Calculated properties

Compound	Space group	System	Method	Remark	Result
bare Cu(111)	-	reaction C2H3O2* + H2O → AcOH + OH* at a full inhibitor layer of acetic acid (bound by AcOH → C2H3O2* + ½ H2; 6.7 per nm²), 1.48 nm² cell	optB88-vdW//r2SCAN+rVV10	r2SCAN+rVV10 missed its lab check on layers' densities and losses	TS energy relative to separated reactants 0.13 eV; adsorbed-product state energy with respect to the isolated reactants -0.29 eV; energy of the separated products relative to the separated reactants 0.72 eV; by-product desorption energy 1.00 eV
amorphous indium-gallium oxide (1:2 In:Ga)	-	O atom (bonded to 2 In and 2 Ga; 3.77 Å from the defect) at interstitial H (charge +1; as a hydroxyl; nearest metals Ga at 2.4 Å, Ga at 2.4 Å, Ga at 2.7 Å, Ga at 2.8 Å and Ga at 3.0 Å)	HSE06 on r2SCAN geometries	such values missed their lab check; a learned potential made the glass; includes a lasting rearrangement of the glass; the sign means little, as η is near 1	C_Q(¹⁷O) -2.01 MHz
Bi2 Pd3 S2	I2$_1$3, #199	r2SCAN structure	r2SCAN+SOC	-	ρ₀λ product (constant mean free path approximation) 36.6 ×10⁻¹⁶ Ω m²
fluorinated bixbyite In2O3(111), with 3.4 bridging F per nm²	-	etch step HCl(g) → Cl (on 3 In) + H (on 1 O) (HCl splitting its H-Cl bond, starting over In and O), 1.78 nm² cell	r2SCAN+rVV10	-	energy of the highest occupied state of the initial slab, referenced to vacuum -7.26 eV; energy of the lowest unoccupied state of the initial slab, referenced to vacuum -5.52 eV; Δμ$_⊥$ per cell (initial surface → adsorbed products, outward positive) 0.03 e Å